## orthorhombic ordered Sn$_{0.5}$Si$_{0.5}$O$_{2}$ (#65), +3% biaxial strain in the (001) plane
HSE06@PBE results
computed band gap: 3.56 eV

## rhombohedral ordered AlSe$_{0.5}$S$_{0.5}$ (#160)
PBE+D3 results
computed band gap: 1.29 eV

## ZrO2 (P42/nmc), -2.4% biaxial strain in the (001) plane
GW (G₀W₀@PBE) results
computed band gap: 5.81 eV
experiment: unstrained ZrO2 (tetragonal, P42/nmc): band gap = 5.8 eV

## CdAl (Fd-3m)
revPBE results
computed band gap: 0.00 eV

## orthorhombic CuInNaS$_{3}$ (#44)
WC results
computed band gap: 0.00 eV

## monoclinic Ge$_{2}$N$_{4}$Si (#6)
HSE06@PBE results
computed band gap: 4.17 eV

## Ge$_{2}$S$_{5}$Sc$_{2}$, two-dimensional crystal
HSE results
computed band gap: 1.50 eV

## SrZrO3 (Cmcm)
r²SCAN results
computed band gap: 4.02 eV